Calculations on an O atom (bonded to 1 In, 1 Ga and 1 Zn; 3.36 Å from the defect) at interstitial H (charge +1; as a hydroxyl; nearest metals Zn at 2.4 Å, In at 2.5 Å, Zn at 2.8 Å, Zn at 2.9 Å and Ga at 3.2 Å) in amorphous InGaZnO4 of low density (4.75 g/cm³) with HSE06 on r²SCAN geometries (remark: such values missed their lab check; a learned potential made the glass; includes a lasting rearrangement of the glass) yield a NQCC C_Q for ¹⁷O of 4.98 MHz.